## AlZrC2 in #123
BEEF-vdW results
remark: without LO-TO splitting
highest phonon wavenumber at q = 0 (without LO–TO splitting): 638 1/cm

## InIrNbLi in #216
BLYP results
remark: without LO-TO splitting
highest phonon wavenumber at q = 0 (without LO–TO splitting): 366 1/cm

## MnSr2SO6 in #225
r2SCAN meta-GGA results
remark: not the ground state; without LO-TO splitting
highest phonon wavenumber at q = 0 (without LO–TO splitting): 723 1/cm

## InB3P3As in #156
HISS results
remark: without LO-TO splitting
highest phonon wavenumber at q = 0 (without LO–TO splitting): 849 1/cm

## AlGa5P4As2 in #156, +1% uniaxial strain along [11-20]
DFT (PBEsol) results
remark: without LO-TO splitting
highest phonon wavenumber at q = 0 (without LO–TO splitting): 453 1/cm

## Ga5InAs6 in #157
r2SCAN meta-GGA results
remark: without LO-TO splitting
highest phonon wavenumber at q = 0 (without LO–TO splitting): 270 1/cm

## Bi4AlIn3 in #6, on the lattice of In3AlSb4
MACE-MPA-0 (machine-learned potential) results
remark: without LO-TO splitting
highest phonon wavenumber at q = 0 (without LO–TO splitting): 288 1/cm

## AlKS2 in #119
DFT (PBEsol) results
remark: without LO-TO splitting
highest phonon wavenumber at q = 0 (without LO–TO splitting): 491 1/cm

## MoNbZrP3 in #146, on the lattice of TaNbMoP3
PET-MAD-S 1.6 (machine-learned potential) results
remark: without LO-TO splitting
highest phonon wavenumber at q = 0 (without LO–TO splitting): 409 1/cm

## AgCu in #187
PET-OMAD-S (machine-learned potential) results
remark: without LO-TO splitting
highest phonon wavenumber at q = 0 (without LO–TO splitting): 217 1/cm

## CdCN2 in #166
DFT (PBEsol) results
remark: doubtful: differences from other cells or methods may come from unequal k-meshes, smearings or other settings; without LO-TO splitting
highest phonon wavenumber at q = 0 (without LO–TO splitting): 2051 1/cm

## GaYH6 in #166, -1% biaxial strain in the (0001) plane
DFT (PBEsol) results
remark: without LO-TO splitting
highest phonon wavenumber at q = 0 (without LO–TO splitting): 1496 1/cm

## Ga4AlBP6 in P3m1
r2SCAN meta-GGA results
remark: without LO-TO splitting
highest phonon wavenumber at q = 0 (without LO–TO splitting): 724 1/cm

## NiNb in #123
PET-OMat-S (machine-learned potential) results
remark: without LO-TO splitting
highest phonon wavenumber at q = 0 (without LO–TO splitting): 233 1/cm

## Hf2Ti2CN3 in #44
DFT (PBEsol) results
remark: without LO-TO splitting
highest phonon wavenumber at q = 0 (without LO–TO splitting): 678 1/cm

## RbFr2H3 in #139, -2% biaxial strain in the (100) plane
SG4 results
remark: without LO-TO splitting
highest phonon wavenumber at q = 0 (without LO–TO splitting): 655 1/cm

## InB4P5 in #160
r2SCAN meta-GGA results
remark: without LO-TO splitting
highest phonon wavenumber at q = 0 (without LO–TO splitting): 785 1/cm

## Cd3MgS4 in #160, -4.5% biaxial strain in the (10-10) plane, other dimensions held
HISS results
remark: without LO-TO splitting
highest phonon wavenumber at q = 0 (without LO–TO splitting): 420 1/cm

## Al3InP2Sb2 in #156
PET-OMat-S (machine-learned potential) results
remark: without LO-TO splitting
highest phonon wavenumber at q = 0 (without LO–TO splitting): 414 1/cm

## Cu2AgPd3 in #123
DFT (PBEsol) results
remark: without LO-TO splitting
highest phonon wavenumber at q = 0 (without LO–TO splitting): 225 1/cm

## BiSb3Se4Te2 in #6
PET-OMat-S+D3(BJ) (machine-learned potential) results
remark: without LO-TO splitting
highest phonon wavenumber at q = 0 (without LO–TO splitting): 180 1/cm

## TaZrHf2N4 in #25
PET-MAD-S 1.6 (machine-learned potential) results
remark: without LO-TO splitting
highest phonon wavenumber at q = 0 (without LO–TO splitting): 663 1/cm

## Mo2SiGe3 in #38
DFT (PBEsol) results
remark: without LO-TO splitting
highest phonon wavenumber at q = 0 (without LO–TO splitting): 340 1/cm

## WVMo2S8 in P-6m2, on the lattice of WHfMo2S8
r2SCAN+D3(BJ) results
remark: without LO-TO splitting
highest phonon wavenumber at q = 0 (without LO–TO splitting): 456 1/cm

## AgBaSeF in #129, +2% uniaxial strain along [100]
HSE06 hybrid DFT results
remark: without LO-TO splitting
highest phonon wavenumber at q = 0 (without LO–TO splitting): 258 1/cm

## HfCaK2S4 in #10
DFT (PBEsol) results
remark: without LO-TO splitting
highest phonon wavenumber at q = 0 (without LO–TO splitting): 310 1/cm

## Ti3N in #182
HSE06 hybrid DFT results
remark: without LO-TO splitting
highest phonon wavenumber at q = 0 (without LO–TO splitting): 597 1/cm

## Pd4SiGe3 in #25
DFT (PBEsol) results
remark: without LO-TO splitting
highest phonon wavenumber at q = 0 (without LO–TO splitting): 348 1/cm

## Ca4P2ClBr in #10
r2SCAN meta-GGA results
remark: without LO-TO splitting
highest phonon wavenumber at q = 0 (without LO–TO splitting): 305 1/cm

## Zr3Sb in #59
DFT (PBEsol) results
remark: without LO-TO splitting
highest phonon wavenumber at q = 0 (without LO–TO splitting): 205 1/cm

## TiNb2Si2C5 in R3m
r2SCAN meta-GGA results
remark: without LO-TO splitting
highest phonon wavenumber at q = 0 (without LO–TO splitting): 764 1/cm

## V2Si in I4/mcm
r2SCAN meta-GGA results
remark: without LO-TO splitting
highest phonon wavenumber at q = 0 (without LO–TO splitting): 526 1/cm